Computed values

planar-constrained hexagonal h-Al0.75Sc0.25N with 4.17% of the cations replaced by La (zero external stress, random alloy modelled by one Al34Sc12La2N48 SQS) was studied in r²SCAN+rVV10, where its effective coordination number of Al equals 4.4, its mean bond length of Al equals 1.967 Å, its effective coordination number of Sc equals 4.8, its mean bond length of Sc equals 2.115 Å, its effective coordination number of La equals 4.9 and its mean bond length of La equals 2.319 Å. rocksalt-structured Al0.67Sc0.33N with substitutional La at a cation fraction of 16.7% (zero external stress, random alloy modelled by one Al24Sc16La8N48 SQS) was studied in r²SCAN+rVV10, where its effective coordination number of Al equals 4.5, its mean bond length of Al equals 2.003 Å, its effective coordination number of Sc equals 5.3, its mean bond length of Sc equals 2.204 Å, its effective coordination number of La equals 5.4 and its mean bond length of La equals 2.469 Å. Within r²SCAN+rVV10, ZrO2 in the tetragonal P42/nmc structure with Al replacing 6.25% of the cations, charge-balanced by vacancies on 1.56% of the O sites (film constrained in plane to the (001) net of the polar phase, biaxially strained by 0%, own lowest-energy orientation, alloy modeled by one Zr30Al2O63 SQS) is found to have an effective coordination number of Al of 4.0, a mean bond length of Al of 1.813 Å, an effective coordination number of Zr of 6.3, a mean bond length of Zr of 2.138 Å, an effective coordination number of O of 3.1 and a mean bond length of O of 2.111 Å. wurtzite AlN with 8.33% Y on the cation sublattice ((0001) film, -1% epitaxial strain, one Al44Y4N48 SQS supercell) was studied in r²SCAN+rVV10, where its effective coordination number of Al equals 4.0, its mean bond length of Al equals 1.890 Å, its effective coordination number of Y equals 4.0, its mean bond length of Y equals 2.179 Å, its effective coordination number of N equals 3.8 and its mean bond length of N equals 1.897 Å. Within r²SCAN+rVV10, wurtzite Al0.75Sc0.25N with 4.17% Lu on the cation sublattice (zero external stress, random alloy modelled by one Al34Sc12Lu2N48 SQS) is found to have an effective coordination number of Al of 4.0, a mean bond length of Al of 1.904 Å, an effective coordination number of Sc of 4.0, a mean bond length of Sc of 2.078 Å, an effective coordination number of Lu of 4.0 and a mean bond length of Lu of 2.149 Å. planar-constrained hexagonal h-Al0.67Sc0.33N with 8.33% of the cations replaced by Ga (in-plane cell vectors of the wurtzite phase's (0001) plane scaled by +1% biaxial strain, one special quasi-random Al28Sc16Ga4N48 cell) was studied in r²SCAN+rVV10, where its effective coordination number of Al equals 3.7, its mean bond length of Al equals 1.886 Å, its effective coordination number of Sc equals 4.5, its mean bond length of Sc equals 2.061 Å, its effective coordination number of Ga equals 3.5 and its mean bond length of Ga equals 1.905 Å. zinc blende Al0.75Sc0.25N with P on 8.33% of the anion sites (zero external stress, random alloy modelled by one Al36Sc12P4N44 SQS) was studied in r²SCAN+rVV10, where its effective coordination number of Al equals 3.7, its mean bond length of Al equals 1.916 Å, its effective coordination number of Sc equals 3.9, its mean bond length of Sc equals 2.095 Å, its effective coordination number of N equals 3.8 and its mean bond length of N equals 1.938 Å. planar-constrained hexagonal h-Al0.83Sc0.17N with 8.33% of the cations replaced by Lu (zero external stress, random alloy modelled by one Al36Sc8Lu4N48 SQS) was studied in r²SCAN+rVV10, where its effective coordination number of Al equals 4.5, its mean bond length of Al equals 1.971 Å, its effective coordination number of Lu equals 4.9, its mean bond length of Lu equals 2.167 Å, its effective coordination number of Sc equals 4.8 and its mean bond length of Sc equals 2.104 Å. Zn-V co-doped h-BN-like AlN (33.3% Zn, 16.7% V of cation sites), constrained to be planar (zero external stress, random alloy modelled by one Al24Zn16V8N48 SQS) was studied in r²SCAN+rVV10, where its effective coordination number of Al equals 4.3, its mean bond length of Al equals 1.934 Å, its effective coordination number of V equals 4.0, its mean bond length of V equals 1.873 Å, its effective coordination number of Zn equals 4.2 and its mean bond length of Zn equals 2.033 Å. wurtzite Al0.67Sc0.33N with 8.33% Lu on the cation sublattice (zero external stress, random alloy modelled by one Al28Sc16Lu4N48 SQS) was studied in r²SCAN+rVV10, where its effective coordination number of Al equals 4.0, its mean bond length of Al equals 1.914 Å, its effective coordination number of Sc equals 4.0, its mean bond length of Sc equals 2.084 Å, its effective coordination number of Lu equals 4.1 and its mean bond length of Lu equals 2.160 Å. Within r²SCAN+rVV10, Mg-Ta co-doped wurtzite AlN with 25% Mg and 12.5% Ta on the cation sites (zero external stress, random alloy modelled by one Al30Mg12Ta6N48 SQS) is found to have an effective coordination number of Al of 3.9, a mean bond length of Al of 1.897 Å, an effective coordination number of Ta of 3.9, a mean bond length of Ta of 1.947 Å, an effective coordination number of Mg of 3.9 and a mean bond length of Mg of 2.042 Å. wurtzite Al0.75Sc0.25N with 8.33% Ga on the cation sublattice ((0001) film, +3% epitaxial strain, one Al32Sc12Ga4N48 SQS supercell) was studied in r²SCAN+rVV10, where its effective coordination number of Al equals 4.0, its mean bond length of Al equals 1.924 Å, its effective coordination number of Ga equals 4.0, its mean bond length of Ga equals 1.977 Å, its effective coordination number of Sc equals 4.1 and its mean bond length of Sc equals 2.107 Å. Mg-Ti co-doped h-BN-like AlN (8.33% Mg, 8.33% Ti of cation sites), constrained to be planar (in-plane cell vectors of the wurtzite phase's (0001) plane scaled by -3% biaxial strain, one special quasi-random Al40Mg4Ti4N48 cell) was studied in r²SCAN+rVV10, where its effective coordination number of Al equals 3.2, its mean bond length of Al equals 1.766 Å, its effective coordination number of Mg equals 3.4, its mean bond length of Mg equals 1.888 Å, its effective coordination number of Ti equals 3.5 and its mean bond length of Ti equals 1.836 Å. Within r²SCAN+rVV10, m-Hf0.5Zr0.5O2 (space group P21/c) with substitutional Al at 3.12% of cation sites and F at 1.56% of anion sites (zero external stress, random alloy modelled by one Zr16Hf15AlO63F SQS) is found to have an effective coordination number of Al of 5.2, a mean bond length of Al of 1.926 Å, an effective coordination number of Hf of 6.7, a mean bond length of Hf of 2.126 Å, an effective coordination number of Zr of 6.6 and a mean bond length of Zr of 2.136 Å. Within r²SCAN+rVV10, rock salt Al0.83Sc0.17N with Y on 4.17% of the cation sites (stress-free, one quasi-random Al38Sc8Y2N48 cell) is found to have an effective coordination number of Al of 5.9, a mean bond length of Al of 2.059 Å, an effective coordination number of Sc of 5.9, a mean bond length of Sc of 2.147 Å, an effective coordination number of Y of 5.9 and a mean bond length of Y of 2.209 Å. Within r²SCAN+rVV10, Ca-Si co-doped wurtzite AlN with 16.7% Ca and 16.7% Si on the cation sites ((0001) film, +1% epitaxial strain, one Al32Ca8Si8N48 SQS supercell) is found to have an effective coordination number of Al of 3.8, a mean bond length of Al of 1.901 Å, an effective coordination number of Ca of 4.1, a mean bond length of Ca of 2.266 Å, an effective coordination number of Si of 3.8 and a mean bond length of Si of 1.778 Å. Within r²SCAN+rVV10, Mg+Ti co-substituted rocksalt Al0.67Sc0.33N (cation-site fractions: 8.33% Mg, 8.33% Ti) (zero external stress, random alloy modelled by one Al24Sc16Ti4Mg4N48 SQS) is found to have an effective coordination number of Al of 5.8, a mean bond length of Al of 2.075 Å, an effective coordination number of Sc of 5.9, a mean bond length of Sc of 2.169 Å, an effective coordination number of Mg of 5.9 and a mean bond length of Mg of 2.176 Å. Within r²SCAN+rVV10, Mg-Ta co-doped wurtzite AlN with 25% Mg and 12.5% Ta on the cation sites ((0001) film, -3% epitaxial strain, one Al30Mg12Ta6N48 SQS supercell) is found to have an effective coordination number of Al of 3.9, a mean bond length of Al of 1.874 Å, an effective coordination number of Ta of 3.9, a mean bond length of Ta of 1.933 Å, an effective coordination number of Mg of 3.9 and a mean bond length of Mg of 2.015 Å. Within r²SCAN+rVV10, layered hexagonal (held flat) AlN with Mg on 4.17% of the cation sites and Hf on 4.17% of the cation sites (stress-free, one quasi-random Al44Mg2Hf2N48 cell) is found to have an effective coordination number of Al of 4.7, a mean bond length of Al of 1.950 Å, an effective coordination number of Mg of 4.9, a mean bond length of Mg of 2.074 Å, an effective coordination number of Hf of 4.9 and a mean bond length of Hf of 2.072 Å. wurtzite Al0.83Sc0.17N with 16.7% In on the cation sublattice (zero external stress, random alloy modelled by one Al32Sc8In8N48 SQS) was studied in r²SCAN+rVV10, where its effective coordination number of Al equals 4.0, its mean bond length of Al equals 1.907 Å, its effective coordination number of In equals 4.0, its mean bond length of In equals 2.125 Å, its effective coordination number of Sc equals 4.0 and its mean bond length of Sc equals 2.077 Å. Within r²SCAN+rVV10, polar orthorhombic Hf0.5Zr0.5O2 (space group 29) with cation-site Al at 6.25% and compensating O vacancies on 1.56% of the O sublattice (film constrained in plane to the (001) net of the polar phase, biaxially strained by -1%, own lowest-energy orientation, alloy modeled by one Hf15Zr15Al2O63 SQS) is found to have an effective coordination number of Al of 5.1, a mean bond length of Al of 1.907 Å, an effective coordination number of Hf of 6.7, a mean bond length of Hf of 2.121 Å, an effective coordination number of Zr of 6.6 and a mean bond length of Zr of 2.129 Å. Ca-Ti co-doped wurtzite AlN with 8.33% Ca and 8.33% Ti on the cation sites ((0001) film, 0% epitaxial strain, one Al40Ca4Ti4N48 SQS supercell) was studied in r²SCAN+rVV10, where its effective coordination number of Al equals 3.9, its mean bond length of Al equals 1.896 Å, its effective coordination number of Ca equals 4.0, its mean bond length of Ca equals 2.240 Å, its effective coordination number of Ti equals 4.0 and its mean bond length of Ti equals 1.937 Å. Within r²SCAN+rVV10, monoclinic (P21/c) ZrO2 with Al on 12.5% of the cation sites and Nb on 12.5% of the cation sites (stress-free, one quasi-random Zr24Al4Nb4O64 cell) is found to have an effective coordination number of Al of 5.2, a mean bond length of Al of 1.921 Å, an effective coordination number of Zr of 6.5, a mean bond length of Zr of 2.127 Å, an effective coordination number of Nb of 6.1 and a mean bond length of Nb of 2.021 Å. Within r²SCAN+rVV10, rocksalt-structured Al0.75Sc0.25N with substitutional B at a cation fraction of 2.08% (zero external stress, random alloy modelled by one Al35Sc12BN48 SQS) is found to have an effective coordination number of Al of 5.8, a mean bond length of Al of 2.051 Å, an effective coordination number of Sc of 5.9, a mean bond length of Sc of 2.154 Å, an effective coordination number of B of 3.0 and a mean bond length of B of 1.502 Å.